Computed values

## F/Si(100)-(2×1) (two F per dimer, one on each atom), one impact of a neutral 5 eV Cl atom, incident along the normal, on a line that passes 1.31 Å from Si 2.5 Å below the top and 0.63 Å from Si 3.9 Å below the top, slab at 0 K, depths below the host's highest atom, negative above it
r²SCAN molecular dynamics results
remark: the total energy wasn't well conserved; one trajectory, not a mean
kinetic energy of the projectile (at 292.5 fs): 0.80 eV